Simulation summary

Within r2SCAN, Sc3Rh4Hg in R-3m is found to have a volumetric mass density of 9.44 g/cc, a decomposition energy ΔE_d (compound minus competing phases) of -10 meV atom⁻¹, a cohesive energy of 5.14 eV atom⁻¹ and an electronic density of states at the Fermi level N(E_F) of 0.24 per eV per atom.
HfZrSb in P4/nmm (start: r²SCAN) was studied in G0W0@r2SCAN, where its G0W0 quasiparticle lifetime of electrons 2 eV above the Fermi level equals 6.9 fs, its G0W0 electron inelastic mean free path at 2 eV equals 2.6 nm, its τ_h at 2 eV (G₀W₀) equals 4.6 fs, its hole IMFP at 2 eV (G0W0) equals 1.1 nm and its G0W0 electron inelastic mean free path at 5 eV equals 0.6 nm.
SbTe in P-3m1 was studied in optB86b-vdW, where its mean atomic volume equals 32 Å3/atom.
Within r2SCAN+U, calcium magnesium dioxide (CaMgO2) in R-3m is found to have a mean atomic volume of 11 Å3/atom.
Within r2SCAN, Y3Ni4B4C3 in I4/mmm is found to have a volumetric mass density of 6.01 g/cc, a decomposition energy ΔE_d (compound minus competing phases) of 1 meV atom⁻¹, a cohesive energy of 6.19 eV atom⁻¹ and an electronic density of states at the Fermi level N(E_F) of 0.29 per eV per atom.
Within r2SCAN, Tl3O4 in Fd-3m is found to have a bulk elastic modulus of 110 GPa.
Fe4Ir in R-3m was studied in r2SCAN+rVV10, where its width of the energy window where the principal components of Re ε differ in sign equals 0.00 eV, its chroma in the L*a*b* color space equals 8, its L* value equals 80, its CIE a* equals 0.00, its CIE 1976 colour parameter b* equals 8 and its minimum principal-axis plasma energy ħω_p,min equals 4.84 eV.
Within r2SCAN, the YCu2Si2 (102) surface in I4/mmm is found to have a γ_surf of 1.6 J/m2.
BeSnSb2 in I-42d was studied in r2SCAN+rVV10 with the gap of HSE06, with independent particles, where its extinction coefficient κ of the film at a wavelength of 193 nm equals 2.46 and its index of refraction of the film at 193 nm equals 1.10.
Within r2SCAN, the Nd2Zn6Ge3 (20-21) surface in P-62m is found to have a γ_surf of 1.1 J/m2.
Within PBEsol, zirconium digermanide (ZrGe2) in Cmcm is found to have a bulk elastic modulus of 120 GPa.
CuMg2GaS4 in Pmn21 was studied in r2SCAN+rVV10, where its formation enthalpy equals -1.2 eV atom⁻¹.